First-principles data

Co-Ni-Al compound CoNiAl5 (space group Cm) / PBEsol / V/N 13.6 Å^3/atom
chromium titanium nitride CrTiN2 (space group P4/mmm), uniaxial [001] strain of +3.6% / MACE-MPA-0 (machine-learned potential) / V/N 9.0 Å^3/atom